First-principles data

formula, symmetry, functional, colour CIELAB (L*), colour CIELAB (a*), colour CIELAB (b*), colour CIELAB (C*)
CaMg7Al5, Imm2, DFT (r2SCAN), 92, 0.00, 0.00, 0.00
NdNiAl4, Cmcm, DFT (r2SCAN), 79, 0.00, 0.00, 0.00
Y2IrSn, P4/mmm, DFT (r2SCAN), 76, 5, 0.00, 5
La2Bi2TeSe, P4mm, r²SCAN+rVV10, 64, 1, -4, 4
PtAuGa2, C2/m, DFT (r2SCAN), 81, 0.00, 3, 3
NdAsS, Pnma, DFT (r2SCAN), 71, -3, 5, 6
La4CSb2, I4/mmm, r²SCAN+rVV10, 67, -4, 0.00, 4
Remeika phase La3Rh4Sn13, -, DFT (r2SCAN), 82, -3, 4, 5
ZrTiMoCu, F-43m, DFT (r2SCAN), 80, 5, 2, 6
Sc2Ir5GaB2, P4/mbm, DFT (r2SCAN), 76, -2, 1, 2
TbPd2Ge2, I4/mmm, DFT (r2SCAN), 73, 7, 8, 11
PuB4, P4/mbm, DFT (r2SCAN), 75, -1, 7, 7
CaPt2O4, P4_2/mmc, DFT (r2SCAN), 70, -8, 41, 42
Ca3Ni2Si7, Cmmm, DFT (r2SCAN), 76, 6, -1, 6
BaBe13, Fm-3c, DFT (r2SCAN), 74, 3, 1, 4
CoAuTe2, R-3m, DFT (r2SCAN), 70, 3, 4, 5
Zr3Zn2, C2/m, DFT (r2SCAN), 79, 0.00, 0.00, 0.00
VRuRhAl, F-43m, DFT (r2SCAN), 80, 1, 1, 2
Y2AgO2, I4/mmm, DFT (r2SCAN), 56, 10, -7, 12
CaIn3, P6_3/mmc, DFT (r2SCAN), 91, 0.00, 5, 5
VRhIr2, Ama2, DFT (r2SCAN), 86, 0.00, -2, 2
Ba2Pt2Ag, Immm, DFT (r2SCAN), 72, -2, 3, 3
Ta2Te, C2/m, DFT (r2SCAN), 76, 1, 2, 2
MgZr6Sb2, P-62m, DFT (r2SCAN), 77, 0.00, 6, 6
ScTiCu4GaAl, P4/mmm, DFT (r2SCAN), 69, 7, -2, 7
AgNb2Te4, Pm, r²SCAN+rVV10, 67, -1, -5, 5
Y2MoCoSi2C, Cm, DFT (r2SCAN), 74, 1, 0.00, 1
SrAuInGa2, Imm2, DFT (r2SCAN), 81, 1, 4, 4
Nb2VW, Fm-3m, DFT (r2SCAN), 79, -1, 2, 2
La3Pd2Ag4, C2/m, DFT (r2SCAN), 74, 5, 4, 6
Mg3AgGa12, P4/mmm, DFT (r2SCAN), 95, 2, 1, 2
YNi2Ga3, Cmcm, DFT (r2SCAN), 75, 2, 0.00, 2